Computed values

α-cristobalite SiO2(101) with 4.9 single silanols per nm², reaction O-H* + Al(OMe)3 → O-Al(OMe)2* + MeOH (first ligand exchange), 1.63 nm² cell
functional: r²SCAN+rVV10
remark: this method missed its lab check on barriers
activation barrier (from the adsorbed state): 0.25 eV
transition-state energy (relative to the separated reactants): -1.72 eV
reverse barrier (from the adsorbed products): 1.03 eV
overall barrier (largest rise from any state to a later one, desorption included): 1.17 eV

β-Si3N4(10-10) with 4.5 NH2 and 4.5 NH per nm², etch step (*N)2SiF2 + HCl(g) → (*N)SiClF2 + *NH (HCl breaking the Si-N back bond; once the site has reacted with 1 HF), 1.32 nm² cell
functional: RPBE//r²SCAN+rVV10
remark: r2SCAN+rVV10 missed its lab check on barriers; a higher saddle may lie on the way; a proton is already shared or passed in the adsorbed state; the saddle covers only a later part of the step
activation barrier (from the adsorbed state): 2.15 eV

hydrogen-passivated Si(100)-2×1 surface with one hydrogen atom on each dimer atom, etch step (*Si)2(*SiH)SnH + H2O2(g) → (*Si)(*SiH)SnH(OH) + *Si(OH) (H2O2 breaking the Sn-Si back bond; Sn in place of the reacting Si atom), 1.18 nm² cell
functional: HSE06-D3(BJ)//r²SCAN+rVV10
remark: r2SCAN+rVV10 missed its lab check on barriers; a lower path may exist; its electronic state is in doubt; the saddle may be that of another motion
activation barrier (from the adsorbed state): 1.44 eV
transition-state energy (relative to the separated reactants): 1.16 eV
reverse barrier: 4.73 eV
overall barrier (largest rise from any state to a later one): 1.44 eV

otherwise H-covered Ge(001) with a (2×1) reconstruction, reaction SiH2CH3* + H* → SiH2* + CH4(g) (elimination from an adsorbed fragment; the group's CH3 leaves with the other site's H) at the two atoms of one dimer (Ge-SiH2CH3 and Ge-H), 2.56 nm² cell
functional: HSE06-D3(BJ)//r²SCAN+rVV10
remark: not checked against measurements
activation barrier (from the start of the path): 2.52 eV

m-ZrO₂(1̄11) surface, adsorbate-free, reaction Ti(OiPr)4 → Ti(OiPr)3* + OiPr* (dissociative adsorption), 1.33 nm² cell
functional: RPBE//r²SCAN+rVV10
remark: r2SCAN+rVV10 missed its lab check on barriers; a higher saddle may lie on the way; the saddle covers only a later part of the step
activation barrier (from the adsorbed state): 0.69 eV
transition-state energy (relative to the separated reactants): 0.46 eV

otherwise H-covered GaN(000-1), reaction C2H5* + H* → C2H6(g) (recombinative desorption) at two neighbouring top atoms (N-C2H5 and N-H), H on three top atoms in four, 1.05 nm² cell
functional: rev-vdW-DF2//r²SCAN+rVV10
remark: r2SCAN+rVV10 missed its lab check on barriers; a spin crossing wasn't calculated; its electronic state is in doubt
activation barrier: 3.86 eV
reverse barrier (from the adsorbed products): 0.19 eV

H-terminated diamond(110), reaction CH3(g) + H* → CH4(g) (abstraction by a radical) at a surface C atom, 1.07 nm² cell
functional: ωB97M-V//r²SCAN+rVV10 with a CCSD(T) cluster correction
remark: r2SCAN+rVV10 missed its lab check on barriers
activation barrier (from the adsorbed state): 0.57 eV
transition-state energy (relative to the separated reactants): 0.42 eV
reverse barrier (from the adsorbed products): 0.94 eV
overall barrier (largest rise from any state to a later one, desorption included): 0.57 eV